Calculated properties

Calculations on Cr_In in bixbyite indium sesquioxide (1×10²⁰ cm⁻³ of neutral defects at In(C2) sites, each with 3 unpaired electrons) with r2SCAN + T-matrix and Boltzmann transport (remark: this method missed its lab check; leaves out scattering by the defect's spin or reorientation) yield an average phonon-defect scattering rate at 0.5 THz due to force-constant changes only of 0.0036 ns⁻¹, an average phonon-defect scattering rate at 1 THz due to force-constant changes only of 0.063 ns⁻¹, an average phonon-defect scattering rate at 1.5 THz due to force-constant changes only of 0.36 ns⁻¹, an average phonon-defect scattering rate at 2 THz due to force-constant changes only of 1.4 ns⁻¹, an average phonon-defect scattering rate at 3 THz due to force-constant changes only of 9.5 ns⁻¹ and an average phonon-defect scattering rate at 4 THz due to force-constant changes only of 17 ns⁻¹.

Calculations on a cluster of 6 cobalt atoms on hydroxylated monoclinic HfO2(-111) with 2.3 terminal OH per nm² and 2.3 bridging OH per nm² (not reacted with the substrate) with HSE06+D3(BJ)//r2SCAN+rVV10 (remark: the same calculation in r2SCAN+rVV10 missed its lab check; rests on an intact structure that is metastable against reacting with the surface; the program warned about an electronic state) yield a flat-lying to heaped or upright conversion energy of -0.27 eV.

Calculations on the ligand transfer F* + GaCl3 → Cl* + GaFCl2, which hands Cl to a top Hf atom (originally bonded to 6 F) on (100)-oriented HfF4 surface (surface area of 1.52 nm² per cell) with r2SCAN+rVV10 (remark: not checked against measurements) yield an adsorption energy E_ads prior to reaction, with negative values for exothermic adsorption of -1.37 eV, a ΔE (separated reactants → separated products) of 0.59 eV, a ΔE from separated reactants to adsorbed products, prior to desorption of -1.01 eV and a product desorption energy of 1.59 eV.

Calculations on ZrO2:La (Pca2₁, 6.25% cation-site substitution, 1.56% of O sites vacant for charge balance) (ε = -3% (biaxial), (001) film, Zr30La2O63 SQS supercell, uniform P reversal, spacer and polar layers trading places) with r2SCAN+rVV10 yield an average displacement of the anions with respect to the cations of 0.593 Å and an average effective charge carried by an anion during switching of -2.07 e.